According to PBE0-D3(BJ)//ωB97X-D3(BJ), Br⁻ production by DEA to gas-phase MoBr2(CO)4 with MoBr(CO)4 as the neutral fragment (remark: not checked against measurements) has a thermochemical threshold at 0 K of -0.72 eV. At the DFT (LDA) level, tetragonal (P42/nmc) Hf0.5Zr0.5O2 with Ba on 3.12% of the cation sites and compensating vacancies on 1.56% of the O sites (clamped to the polar phase's (111) plane at -3% biaxial strain, in its own lowest orientation, one quasi-random Zr16Hf15BaO63 cell) (remark: not checked against measurements; the tetragonal cell is distorted, and is tetragonal only on average) shows a min(a_pc, b_pc, c_pc) of 5.095 Å, an intermediate pseudocubic lattice parameter of 5.107 Å and a largest pseudocubic lattice parameter of 5.182 Å. At the HSE06 ΔSCF on r2SCAN geometries level, the metal atom (of those within 4 Å) whose 1s level changes most at an O vacancy (charge +2) in a-InGaZnO4 (low density, 4.75 g/cc) (remark: not checked against measurements; a learned potential made the glass; without the cell's charged background, about 0.2 eV higher per unit of positive charge; some sites aren't minima in HSE06; some sites include a lasting rearrangement of the glass) shows a ΔE_B(In 3d) relative to the In average in the defect-free film (mean of 12 sites where the atom is In) of 0.74 eV, a minimum In 3d core-level shift (CLS) across 12 In sites, referenced to the mean In binding energy in the defect-free film of 0.09 eV, an In 3d core-level binding energy shift relative to the In average in the defect-free film (maximum over 12 sites where the atom is In) of 1.17 eV, a ΔE_B(In 3d) relative to the In average in the defect-free film (mean of the 9 sites coordinated to 4 O) of 0.74 eV and a ΔE_B(In 3d) relative to the In average in the defect-free film (mean of the 3 sites coordinated to 5 O) of 0.76 eV. At the hybrid DFT (HSE06) level, Pd5ZnSe (P4/mmm, #123) (r2SCAN structure) shows a ρλ along the a axis at constant λ of 37.2 ×10⁻¹⁶ Ω m², a c-axis ρ₀λ figure of merit in the constant-mean-free-path approximation of 23.5 ×10⁻¹⁶ Ω m² and a ratio λ/⟨σ⟩ of mean free path to direction-averaged conductivity (constant λ) of 31.2 ×10⁻¹⁶ Ω m². At the HSE06-D3(BJ) on r2SCAN+rVV10 geometries level, a parallel bilayer of PtSe2 midway between AbC AbC and AbC BcA stacking (sites lettered from the bottom, anions in capitals) (remark: not checked against measurements; sensitive to the layer spacing, which this method didn't relax) shows an E − E(AbC AbC) of 82.91 meV per unit cell. At the HSE06-D3(BJ)//r2SCAN+rVV10 level, the etch step (*O)SiF3 + FNO(g) → *ONO + SiF4(g) (FNO breaking the last Si-O back bond; once the site has reacted with 1 HF) on amorphous SiO2 with 4.1 F per nm² (at the Si that starts bonded to F at 1.56, F at 1.57, F at 1.57 and O at 1.61 Å, whose 1.61 Å bond breaks, 1.45 nm² cell) (remark: not checked against measurements; one patch of a glass that a learned potential made; one site of one small amorphous model; the surface is metastable, as it has a lower form) shows an E_ads of the reactant (negative if bound) of -0.14 eV, an energy of reaction for infinitely separated reactants and products of -0.04 eV, a ΔE_rxn (separated reactants → separated products, best site found) of -0.15 eV, an energy change on forming the adsorbed products from the separated reactants of -0.24 eV and a desorption energy E_des of the volatile product of 0.20 eV. According to one-shot HSE06 on r2SCAN+rVV10 orbitals and geometries, an M-phase (P21/c) HfO2 (100) film with 6 layers of metal ions and vacuum on both sides (with 1 H2O taken up on each face per 27 Å² cell) (remark: not checked against measurements; sensitive to the arrangement of H) has a shift in bulk-based ionization potential from the bare-slab value (averaged over both surfaces) of -1.00 eV. At the DFT (r2SCAN) level, an In atom (bonded to 4 O and 1 H; to 5 O without the defect; 1.76 Å from the defect) at an O vacancy holding one H (charge -1; as H on metal; the missing O was bonded to 2 In and 1 Ga; nearest metals Ga at 1.8 Å, In at 1.8 Å, In at 2.0 Å, Ga at 3.2 Å and Ga at 3.2 Å) in amorphous In-Ga-Zn oxide (In:Ga:Zn = 1:3:2) (remark: such values missed their lab check, which had only other elements; a learned potential made the glass; it may ionize in a larger cell; metals trap two of the electrons, and in HSE06 such forms are almost never as stable as charge +1) shows a C_Q(¹¹⁵In) of 241 MHz and an asymmetry parameter of the nuclear quadrupole interaction of 0.45. According to rev-vdW-DF2, a single Au atom adsorbed on free-standing pentagonal PdS2 monolayer (remark: not checked against measurements) has a ΔH_f(q = 0) vs fcc Au of 2.13 eV. At the ωB97M-V//r2SCAN+rVV10 level, TiCl4 on hydroxylated m-ZrO2(-111) (2.3 terminal OH, 2.3 bridging OH, 2.3 H2O per nm²) (coverage 0.75 per nm², intact) (remark: not checked against measurements; partly dissociated, with a bond stretched by over 18%; a bond of the surface opens) shows an electronic adsorption energy ΔE_ads, exothermic negative of -2.50 eV. At the PBE0-D3(BJ) level, the gas-phase reaction GeH2(SMe2) → GeH2 + Me2S shows a d(Ge-S) to the leaving ligand in the reactant of 2.431 Å, a Wiberg-Mayer bond order to the leaving group (total) of 0.66, a relaxed force constant of the bond that breaks of 81 N/m, a net Bader charge on the leaving group in the reactant of 0.14 e and an electronic dissociation energy with fragments kept at their geometries in the reactant of 119 kJ/mol. At the transition-state theory on rev-vdW-DF2//r2SCAN+rVV10 level, (cyclopentadienyl)tris(dimethylamido)hafnium adsorbed on a full inhibitor layer of benzotriazole (bound by benzotriazole → C6H4N3* + ½ H2; 4.7 per nm²), less one molecule per cell, on clean (111) facet of Cu (1.48 nm² cell, gas at 10 Pa) (remark: not checked against measurements; with estimated vibrations) shows a log10 of the equilibrium site occupancy (fraction of sites) by the intact molecule at 250 °C, neglecting reactions of -9.6. At the r2SCAN+rVV10 level, the reaction [CHO2]* + Ru(tmm)(CO)3 → [CHO2]Ru(tmm)(CO)2* + CO (Ru(tmm)(CO)3 = tricarbonyl(trimethylenemethane)ruthenium) at a full inhibitor layer of HCOOH (bound by HCOOH + NH2* → CHO2* + NH3; 4.3 per nm²) on amorphous Si3N4 with 4.3 NH2 and 4.3 NH per nm² (1.16 nm² cell) (remark: an unconfirmed saddle; one patch of a glass that a learned potential made; the slab has a lower form) shows a q_B(reacting O, TS) from Bader charge analysis of -1.21 e, a q_B(reacting Ru, TS) from Bader charge analysis of 0.90 e and a q_B(reacting C, TS) from Bader charge analysis of 1.16 e. At the rev-vdW-DF2 level, the reaction SiCl3N(CH3)2* → N(CH3)2* + SiCl3* on Si-terminated IrSi(011) (axes b < a < c) (remark: not checked against measurements) shows a reaction energy with each species adsorbed separately of -1.03 eV. At the rev-vdW-DF2 level, the reaction CH3CO* → CH3C* + O* on Ir(111) (remark: this method missed its lab check) shows an E_TS − E_IS, with the adsorbed reactant as initial state of 1.46 eV. At the RPBE//rev-vdW-DF2 level, the reaction Ru(cod)(CO)3* → Ru(cyclo[CCH2CH2CHCHCH2CH2CH])(CO)3* + H* on Ru(0001) (cod: 1,5-cyclooctadiene) shows an E_TS relative to the gas-phase reactant of -0.66 eV. According to hybrid DFT (HSE06), Cu incorporated on the Ga sublattice in gallium nitride (charge 0, spin 1, about Cs symmetry, nucleus: Ga with 4 N at 1.94 to 1.96 Å, 3.18 Å from the atom with the most spin) (remark: the isotropic part lacks core polarization) has a ⁶⁹Ga isotropic hyperfine coupling of -19.6 MHz and a dipolar hyperfine coupling T(⁶⁹Ga) (A∥ = A_iso + 2T) of 1.50 MHz. At the r2SCAN+rVV10//rev-vdW-DF2 level, RhCl(PF3)2 adsorbed on the Rh(111) surface precovered with 5.1 × 10^14 C2H5/cm² (1.57 nm² cell) (remark: the slab's lower magnetic state isn't used; a rough estimate, and no saddle) shows an E_pen through the adlayer (relative to the gas phase) of 0.28 eV. At the HSE06-D3(BJ)//r2SCAN+rVV10 level, the ligand transfer F* + CCl4 → Cl* + CFCl3, which hands Cl to a top Al atom (originally bonded to 3 O and 3 F) on fluorinated α-Al2O3(0001), θ(F) = 15.3 nm⁻² (1.37 nm² cell) (remark: r2SCAN+rVV10 missed its lab check on barriers; a lower path may exist; a surface atom is also pulled from its site; its electronic state is in doubt) shows an E_a,rev (from an intermediate) of 0.41 eV. According to RPBE//rev-vdW-DF2, the reaction CH3CCH* → CH3CC* + H* on N-terminated ε-TaN(10-11) has an E_TS − E_IS, with the adsorbed reactant as initial state of 1.30 eV and an E_TS relative to the gas-phase reactant of -1.16 eV. According to BEEF-vdW on rescaled rev-vdW-DF2 geometries, interstitial O in the subsurface of Al-terminated Al3Ta(110) (the most weakly bound atom of an adsorbed layer of 10.0 O atoms/nm² (7 per cell), with the others left on the surface, most stable site up to 2.15 Å deep) (remark: the same calculation in rev-vdW-DF2 missed its lab check on pure metals; metastable, as a structure with another adatom moved lies over 1 eV lower; reference state: metastable, as a structure with one of the layer's atoms under the surface lies lower) has an energy referenced to oxygen adsorbed on the surface of 0.10 eV. At the r2SCAN on r2SCAN+rVV10 geometries level, a surface Al atom (bonded to 6 Al, and to F of the adsorbate; 0.3 Å above the adsorbate-free surface's top heavy atom; one of 2 alike) beside reacted WF6 (split into F5W (on Al) and F (on Al)) on uncovered (111) face of aluminum (coverage 0.91 per nm²) (remark: other products may be lower) shows a net Bader charge of the aluminum atom in the ground state of 0.85 e and a final-state Bader charge of Al, including the core-hole charge of -0.33 e. At the DFT (r2SCAN) level, (111) cleavage through a layer of substitutional As on Si sites in silicon (Fd-3m, #227) (1.95 As per nm² or 1 per 4 primitive cells of the plane, neutral cell, cut between atomic planes 2.36 Å apart, with As in the crystal before cleaving) (remark: on a k-mesh that may miss the band edges) shows a theoretical bandgap with any defect states taken into account of 0.00 eV. According to rev-vdW-DF2, adsorbed Co(CH2CHCH2)(CO)2 on CoSi(100) (mixed Co/Si termination, CO precoverage 3.8 nm⁻²) (1.56 nm² cell) (remark: an adsorbed state may be short-lived) has a closest Co(ads)–Si(surf) contact of 2.24 Å, a d_min(Co_ads-Co_surf) of 2.56 Å, a closest C(ads)–Co(surf) contact of 1.87 Å, a closest C(ads)–Si(surf) contact of 2.18 Å, a max. Co-C bond length (adsorbate) of 2.07 Å and a max. C-C bond length (adsorbate) of 1.48 Å. At the rev-vdW-DF2 level, the reaction HfH* → Hf* + H* on the Hf/N-terminated HfN(100) surface (remark: this method missed its lab check; the program warned about an electronic state) shows an E_TS − E_IS, with the adsorbed reactant as initial state of 0.94 eV. According to PBEsol + Boltzmann transport with a constant mean free path, Rh3Pb2S2 (R-3m) (r2SCAN structure) (remark: the same calculation in r2SCAN missed its lab check) has an ordinary low-field Hall coefficient R_H for B ∥ a at 295 K (negative for electrons) of -6.46 ×10⁻¹⁰ m³/C, an ordinary weak-field Hall coefficient at 295 K with the field along the c axis (negative for electron-like carriers) of -2.36 ×10⁻¹⁰ m³/C and a low-field ordinary Hall constant at 295 K, averaged over field directions (positive if hole-like) of -5.09 ×10⁻¹⁰ m³/C. At the transition-state theory on r2SCAN+rVV10 level, MoOCl4 adsorbed on a full inhibitor layer of bis(dimethylamino)dimethylsilane (bound by SiMe2(NMe2)2 → SiC6H17N2* + ½ H2; 2.0 per nm²) on clean (110) facet of Mo (1.54 nm² cell, gas at 10 Pa) (remark: not checked against measurements; the adsorbed precursor is ionized, so this holds only at about one per cell; with estimated vibrations) shows a log10 of the equilibrium site occupancy (fraction of sites) by the intact molecule at 400 °C, neglecting reactions of 0.0. According to r2SCAN+rVV10//rev-vdW-DF2, an adlayer of atomic Ti on Si/Ti-terminated C54-TiSi2(131) (axes a < b < c) (1.11 nm² cell) (remark: not checked against measurements) has a mean formation energy per adsorbate under Ti-rich conditions (μ_Ti of the bulk solid) at 0.9 nm⁻² of 0.21 eV. At the DFT-PBEsol level, B substituting for Si at the metastable form of the coincidence interface of tetragonal MoSi2(110) with O-terminated α-quartz SiO2(0001) (one solute atom per 1.59 nm², matched at 9:7 surface cells, rotated by 19°, SiO2 strained by 4.4% and 4%) (remark: not checked against measurements; an idealized interface, with no sites tried inside the SiO2; the partner has distorted; the clean interface may be only metastable; the solute relaxes over 1 Å off that site) shows a solute binding energy at the most stable site relative to a substitutional site in bulk MoSi2, negative if bound of -1.17 eV. According to PBEsol (partly with r2SCAN force constants) + T-matrix and Boltzmann transport, an interstitial O atom in aluminum nitride (charge -2, no free-carrier scattering, averaged over directions) (remark: the same calculation in r2SCAN missed its lab check on dopants that give free carriers; the defect's scattering is probably a little low) has a defect concentration at which κ_latt(300 K) is 10% below its defect-free value of 2.5e+18 per cm³ and a defect concentration at which κ_latt(300 K) is 50% below its defect-free value of 3.7e+19 per cm³. At the r2SCAN+rVV10//rev-vdW-DF2 level, Ti(HN(CH3)2)(N(CH3)2)2Cp(NH) adsorbed on N/Ti-terminated TiN(100) (remark: the same calculation in rev-vdW-DF2 missed its lab check) shows an E_f (vs. Ti(s), CH4(g), NH3(g), H2(g)) of 7.54 eV. According to DFT-PBEsol, Hf0.5Zr0.5O2, polar orthorhombic phase (Pca21) (clamped to the polar phase's (001) plane at +1% biaxial strain, in its own lowest orientation, one quasi-random Hf16Zr16O64 cell) (remark: not checked against measurements) has a theoretical bandgap energy of 4.01 eV.